Calculations on the Hf_{Al}-Li_{Al} associate in AlN (charge -1, atom: Li with 4 N at 1.98 to 2.08 Å, part of the defect) with PBEsol ΔSCF on r2SCAN geometries (remark: such values missed their lab check, which had only other elements) yield a ΔEB(Li 1s) relative to Li_Al (q = -2) of 0.60 eV.

Calculations on a short-circuited Pt(111)/wurtzite Al₀.₈₆B₀.₁₄N(0001)/Pt(111) capacitor (single-domain ordered-alloy slab with 8 cation planes, minority cations forming zigzag chains, fcc platinum strained to fit the slab, atomically abrupt interfaces) with r2SCAN+rVV10 (remark: not checked against measurements; an electrode reconstructed) yield a zero-field out-of-plane polarisation of the structure at the film centre, referenced to the layered hexagonal structure of 138.1 μC/cm², an electric displacement D at the film center of 138.0 μC/cm² and a mid-film strain along the film normal, referenced to bulk with identical in-plane lattice constants of 0.0 %.

Calculations on the reaction La-O + H2S → La-SH + H-O of one molecule with one La-O bond in La₂Si₂O₇ (amorphous) (at the TS of a representative 2.43 Å La–O bond, attacked La with 6 O neighbours, leaving O with 1 Si and 2 La at 116°, 136° to the bond) with r2SCAN+rVV10 (remark: a learned potential made the glass; other bonds change too; the attacked bond doesn't fully break; a higher saddle may lie on the way) yield an atoms-in-molecules (AIM) charge on the La undergoing attack of 2.18 e, a q_Bader(leaving O) of -1.48 e, a Bader charge on the S atom of the molecule of -0.61 e and a Bader charge of the transferred hydrogen of 0.55 e.

With HSE06 hybrid DFT, we obtain for the La_{Hf}-Hᵢ associate in polar orthorhombic HfO₂ [Pca2₁, no. 29] (charge +1, spin 1/2, about C1 symmetry, nucleus: La with 8 O at 2.25 to 2.91 Å and 1 H at 2.87 Å, part of the defect, 2.3 Å from the atom with the most spin) (remark: a lower, rearranged state exists; the electron may be partly the host's own; the isotropic part lacks core polarization) a smallest-magnitude principal value of the HFC tensor A(¹³⁹La) of 59.8 MHz, a principal ¹³⁹La hyperfine coupling of second-largest magnitude of 60.6 MHz and an eigenvalue of the ¹³⁹La hyperfine interaction tensor with the largest absolute value of 216 MHz.

With r2SCAN+rVV10, we obtain for the reaction SiH3* → SiH2* + H* (further dissociation; following SiH4 → SiH3* + H*; the grafted Si is bonded to one Pt of the surface) on bare Pt(111) (1.07 nm² cell) (remark: not checked against measurements; no saddle was found) an activation barrier relative to the start of the reaction pathway of 0.00 eV.

Calculations on a Ga atom (bonded to 5 O; 3.52 Å from the defect) at interstitial H (charge -1; as H on metal; nearest metals Ga at 1.6 Å, Ga at 2.5 Å, Ga at 3.0 Å, Ga at 3.2 Å and Ga at 3.3 Å) in a-Ga₂O₃ with r2SCAN meta-GGA (remark: such values missed their lab check; a learned potential made the glass; usually not the lowest form at this charge; includes a lasting rearrangement of the glass; the sign means little, as η is near 1) yield a ⁷¹Ga C_Q of 23.9 MHz and a quadrupolar asymmetry of 0.95.

With r2SCAN+rVV10//rev-vdW-DF2, we obtain for the reaction Mo(C6H6)2* + O* → Mo(C6H6)* + cyclo[CH(O)CHCHCHCHCH]* on Mo(111) (remark: the same calculation in rev-vdW-DF2 missed its lab check; the path may rise further; only an estimate, as no saddle converged) an energy barrier measured from the isolated adsorbed reactants of 0.85 eV.

With r2SCAN+rVV10, we obtain for a C atom (bonded to H and 2 C, and to Co of the surface; one of 3 alike) of intact adsorbed benzotriazole on adsorbate-free Co(0001) (adsorbate coverage of 1.19 per nm²) a C-H bond distance of 1.08 Å, a smallest bonded C–C distance of 1.42 Å, a d_max(C–C) of 1.44 Å, a C–Co(surf) bond length of 2.12 Å and a z − z(top heavy atom of the adsorbate-free surface) of 2.3 Å.

Calculations on the reaction SiHI* → SiI* + H* on Si-terminated HfSi(210) (axes b < c < a) with r2SCAN+rVV10//rev-vdW-DF2 (remark: not checked against measurements) yield a reaction energy for separately adsorbed reactants and products of 0.30 eV.

With r2SCAN meta-GGA, we obtain for diffusion of the interstitial O along the coincidence interface of NiAl(110) with N-terminated wurtzite AlN(000-1) (domain-matched at 8:11 surface unit cells, 12.4° twist, AlN carrying strains of 3.7% and -2.7%) (remark: this method missed its lab check; an idealized interface; some host atoms leave their sites in the lowest form) a segregation energy of the defect from the NiAl lattice interior (negative = trapped at the boundary) of -3.01 eV.

With G0W0@ωB97X-D3(BJ)//ωB97X-D3(BJ), we obtain for gaseous MoF5(hmds) (name: (bis(trimethylsilyl)amido)pentafluoromolybdenum) (remark: not checked against measurements) a vertical ionization energy from occupied level 19 (counted from the HOMO, degenerate levels as one) of 14.8 eV, a vertical ionization energy from occupied level 20 (counted from the HOMO, degenerate levels as one) of 15.1 eV, a vertical ionization energy from occupied level 21 (counted from the HOMO, degenerate levels as one) of 15.1 eV, a vertical ionization energy from occupied level 22 (counted from the HOMO, degenerate levels as one) of 15.4 eV, a vertical ionization energy from occupied level 23 (counted from the HOMO, degenerate levels as one) of 15.7 eV and a vertical ionization energy from occupied level 24 (counted from the HOMO, degenerate levels as one) of 16.0 eV.

With ωB97M-V/C-PCM//B3LYP-D4, we obtain for the aqueous cleavage of the Si-O bond of Si(CH₂NH₂)(OH)₂-OSiH₃ (a cluster model of a low-k film or a silane's monolayer) by H₃PO₄ (microsolvated by 3 extra waters, 1 mol/L etchant, associative route) (remark: this method missed its lab check; the change with temperature is unreliable) a base-10 logarithm of the per-bond Eyring rate in s⁻¹ at 80 °C and an etchant concentration of 1 mol L⁻¹ of 5.1 and a base-10 logarithm of the per-bond Eyring rate in s⁻¹ at 160 °C and an etchant concentration of 1 mol L⁻¹ of 6.4.

With HSE06 hybrid DFT, we obtain for Pt_{In} in InP (lowest-energy configuration for each charge state) (remark: the spin is unsure) a P_min (q = +1, EF at VBM), lowest principal value of the elastic dipole tensor Pij (P > 0 for expansion) of -8.7 eV, an elastic dipole tensor, middle principal component, q = +1, EF at VBM, positive if the defect expands the lattice of -3.9 eV and a P1 in the +1 charge state for EF = Ev (elastic dipole principal values ordered P1 ≥ P2 ≥ P3, positive for dilatation of the crystal) of -3.9 eV.

Calculations on the etch step *GaF + *N + HF(g) + H2O(g) → *GaF-F + *N-H + H2O(g), where F is shared with Ga (HF splitting its H-F bond over GaF and N, with H2O as the proton's relay) on GaN(0001) with 75 % F coverage relative to top-layer Ga (starting geometry around one N atom: N-Ga bonds of 1.95, 1.97, 1.98 and 1.99 Å, in a cell of 1.05 nm²) with RPBE//r2SCAN+rVV10 (remark: not checked against measurements; a barrierless path may exist; a higher saddle may lie on the way; a lower path may exist; other bonds change too; the barrier may be largely the molecule's release from another site; the polar slab has an unscreened field; the product isn't quite the equation's; the saddle covers only a later part of the step; the saddle covers only part of the step) yield a reverse barrier from the adsorbed products of 1.23 eV.

Calculations on the band of the bend of OH bonded to Si (mixed with the motion of the slab's own bonds; the higher in wavenumber of 2 such; one mode per cell) at the reacting site before the step O-H* + SiPh(OMe)3 → O-SiPh(OMe)2* + MeOH on a-SiO₂ surface at a coverage of 4.1 OH/nm² (supercell cross-section 1.5 nm²) with r2SCAN+rVV10 (remark: such values missed their lab check in r2SCAN+rVV10; one small patch, and a learned potential made the glass; less sure, as it couples to atoms that were held) yield a harmonic normal-mode frequency of 868 cm-1.

With HSE06 ΔSCF on r2SCAN+rVV10 geometries, we obtain for a C atom (in a molecule with no bond to the surface; bonded to 2 H, C and Ru; one of 2 alike) of intact adsorbed (2,4-dimethylpentadienyl)(ethylcyclopentadienyl)ruthenium on a-Al₂O₃ with OH coverage of 7.2 nm⁻² (adsorbate coverage of 0.90 per nm²) (remark: not checked against measurements; one small patch, and a learned potential made the glass; the surface is metastable, as it has a lower form) a core-level C 1s binding-energy shift (relative to C bonded to 2 H, C and Ru in gaseous Ru(EtCp)(dmpd)) of -0.23 eV.

With rev-vdW-DF2, we obtain for the reaction Co(iPr-amd)2* → Co(CH3CH(CH3)NC(CH3)NC(CH3)CH3)(iPr-amd)* + H* on Co/Si-terminated CoSi(100) precovered with 10.2 H per nm² (1.56 nm² cell, iPr-amd: N,N'-diisopropylacetamidinate) (remark: this method missed its lab check on clean surfaces' barriers; the barrier may be far too high, as the path may not begin at the reactant's lowest pose) a transition-state energy referenced to the vapor-phase reactant of -1.46 eV and a transition-state destabilisation relative to the clean surface, both energies referenced to the gas (positive = less stable) of 2.11 eV.

With optB86b-vdW, we obtain for a bilayer of GaSe-type Ga2SSe (Se-Ga-Ga-S from the bottom) on SnS2 in AbC AbbA stacking (bottom-up stacking notation, uppercase anions, strained into a commensurate 1×1 cell) (remark: not checked against measurements) an electrostatic potential step Δφ across the slab (vacuum above minus below) of -147.7 mV, an ω_shear (rigid layers) of 17.4 cm-1 and an out-of-plane rigid-layer mode frequency of 29.0 cm-1.

Calculations on Co_{Ga} in GaP (spin state with total moment 2 μB for defect charge 0 and 3 μB for defect charge -1) with HISS (remark: depends on the cell's size; such values missed their lab check) yield an effective phonon energy ħΩ in charge state 0, along the 0/-1 configuration coordinate of 19 meV, a reorganization energy in charge state -1, from the optimized geometry of charge state 0 of 0.07 eV, a Huang–Rhys factor in charge state -1, starting from the geometry of charge state 0 of 2.5, an effective phonon energy ħΩ in charge state -1, along the 0/-1 configuration coordinate of 23 meV and a photoluminescence linewidth at 0 K for recombination of a conduction-band electron with the defect in charge state 0 of 0.12 eV.

Calculations on the reaction of VCl₄ with N₂H₄ to form V(NH₂NH)Cl₃ and HCl in the gas phase with ωB97M-V//ωB97X-D3(BJ) (remark: this method missed its lab check on transition metals' reaction enthalpies) yield a ΔH of reaction at 298 K of -34.2 kJ/mol, a free enthalpy of reaction ΔrG at 100 °C and 1 bar of -31.3 kJ/mol, a free enthalpy of reaction ΔrG at 200 °C and 1 bar of -31.0 kJ/mol, a free enthalpy of reaction ΔrG at 300 °C and 1 bar of -30.9 kJ/mol and a free enthalpy of reaction ΔrG at 400 °C and 1 bar of -31.1 kJ/mol.

With ωB97M-V/SMD//B3LYP-D4, we obtain for aq. H₂O₂ oxidation of Ga(OH)₂(H₂O)-PH₂ (Ga-P bond, GaP cluster model) (3 more waters included explicitly, 1 mol dm⁻³ etchant, oxidation proceeds stepwise) (remark: this method missed its lab check; probably too high, as this functional overestimates saddles with a long O-O bond; includes the metal's uptake of water; the metal may hold too few waters) a G_rel(TS3) referenced to separated reactants, P-O bond making, Ga-P and O-O bond breaking plus H transfer, 25 °C of 96.0 kJ/mol.

Calculations on (V_N + O) near the interface of polar-oriented GaN with overlying Si₃N₄ (depth 6.0 Å in the GaN, N-polar (0001̄) face against Si₃N₄, interface 2) with r2SCAN meta-GGA (remark: one site in one model; not checked against measurements) yield a reaction energy ΔE of passivation by atom exchange with O₂ molecules, for a Fermi level in the middle of the GaN band gap (ΔE < 0 if exothermic) of -5.35 eV and a passivation reaction energy (negative if exothermic) from H2O, releasing H2 (Fermi level at mid-gap of GaN) of -2.86 eV.

With optB86b-vdW, we obtain for a bilayer of WSiGeN4 (N-Ge-N-W-N-Si-N from the bottom) on WSiGeN4 (N-Si-N-W-N-Ge-N from the bottom) in AbBcBbA BcCaCcB stacking (sites lettered from the bottom, anions in capitals) (remark: not checked against measurements) an interlayer spacing d (between the facing atomic planes) of 2.877 Å, an electrostatic potential step Δφ across the slab (vacuum above minus below) of 85.2 mV, an ω_shear (rigid layers) of 14.5 cm-1, an out-of-plane rigid-layer mode frequency of 25.6 cm-1 and a change in average atomic-site electrostatic potential from the bottom layer to the top layer of 84.3 mV.

With HSE06-D3(BJ)//r2SCAN+rVV10, we obtain for the etch step (*N)2(*NH)SiF + CF4(g) → (*N)2SiF2 + *NH(CF3) (CF4 breaking the Si-N back bond (to *NH)) on F/NH-terminated β-Si₃N₄(0001) (6.0 F/nm², 6.0 NH/nm²) (supercell cross-section 1.50 nm²) (remark: not checked against measurements) an energy change on adsorption of the intact reactant (negative if bound) of -0.17 eV, a product energy relative to the separated reactants of 2.99 eV and a ΔE_rxn (separated reactants → product, best site found) of 2.64 eV.